Formula & System & Functional & Remark & Computed average energy of the Bi p in-gap band measured from the valence-band maximum [eV] & Computed Bi-p impurity band bottom relative to E$_V$ [eV] & Computed bismuth p gap-level top above the VBM [eV] & Bi p gap-state occupancy [%] & Bi-atom weight of the Bi p gap level [%] \\
\hline
GaN (P63mc) at a doping level of 1.2×10²¹ cm⁻³ (2.78% substitution of N by Bi) & periodic charge-neutral doping, pristine r2SCAN lattice constants, SOC not included & LAK on r2SCAN geometries & not checked against measurements & 1.15 & 0.76 & 1.63 & 100 & 34 \\